Computed values

hybrid DFT (HSE06) predicts that tetragonal Ga₅PAs₄ in I4̄m2 has a lattice parameter a of 3.990 Å, a cell parameter along the c axis of 28.16 Å, a crystallographic density D_x of 5.034 g/cm^3, a mean nearest-neighbour distance of 2.436 Å and a shortest interatomic distance of 2.398 Å.

MACE-MPA-0 (machine-learned potential) predicts that the (100) face of orthorhombic MgZn₂S₃ in Cmc2₁ (5.8 Å thick film) has a surface energy σ of 0.4 J/m^2.

DFT (r2SCAN) predicts that I substituting for S (next to 2 Hg, 1 Mg and 1 Zn) in Mg2Hg2ZnS5 in Cm (1 in 15) has a lattice parameter a of 13.49 Å, a b lattice parameter of 4.060 Å, a cell parameter along the c axis of 10.08 Å, a mean dopant-site bond length (CN = 4) of 2.954 Å and a change in cell volume per atom of 3.879 %.

DFT (r2SCAN) gives Cu substituting for Pd (site 2 of 3) in tetragonal La₂Pd₄BiSb₃ in P4̄m2 (1 out of 16) an average DOS within approximately ±0.4 eV of the Fermi level of 0.401 states/eV per atom.

hybrid DFT (HSE06) gives the (11-20) surface of Ru2RhCo3 in P3m1 (3.9 Å film) a calculated bandgap of 0.0 eV.

hybrid DFT (HSE06) predicts that hexagonal Mg₂FeGa₃ in P6₃/mmc has a calculated bandgap of 0.0 eV.

DFT (PBEsol) gives orthorhombic VFePt₂ in Pmmn (remark: doubtful) a lowest zone-center optical phonon frequency (negative if imaginary) of 95.28 cm⁻¹.

PET-MAD-S 1.6 (machine-learned potential) gives the (001) surface of Cs2PaF7 in C2/c (7.0 Å film) a surface energy σ of 0.2 J/m^2.

DFT (PBEsol) predicts that Cr substituting for Al in 413 MAX phase Ti₄AlN₃ (x_Cr = 12.5%) (remark: doubtful) has a total spin moment per cell of 3.083 Bohr magnetons.

DFT (r2SCAN) predicts that orthorhombic MnFe₄Co₆Ge in Imm2 has a mean atomic volume of 12 Å³ per atom.

hybrid DFT (HSE06) predicts that Mg2ZnNiO4 in Cmmm (remark: not the ground state) has a calculated bandgap of 3.7 eV.

DFT (r2SCAN) predicts that P substituting for Se (site 2 of 2) in orthorhombic Pb₈SSe₆Te in Cmmm (1 out of 12) has a lattice parameter a of 8.704 Å, a b lattice parameter of 24.79 Å, a cell parameter along the c axis of 4.353 Å, a mean dopant-site bond length (CN = 6) of 2.943 Å and a change in cell volume per atom of -1.283 %.

DFT (PBEsol) predicts that a neutral Ni vacancy (11-fold site) in monoclinic Pd₃Ni₃Ag₂Sn₄ in P2/m (24-atom simulation cell, with respect to the elemental phases) has a formation enthalpy of 0.1 eV.

hybrid DFT (HSE06) predicts that rhombohedral MgBiO₃ in R3̄ has an average electron effective mass of 0.62 m0.

hybrid DFT (HSE06) gives Ge substituting for B (site 2 of 2) in orthorhombic strontium tetraborate (SrB₄O₇) in Pmn2₁ (1 out of 16) a substitutional energy of 6.1 eV.

DFT (LDA) gives monoclinic Cs₄NiO₄ in C2/m a calculated bandgap of 0.0 eV.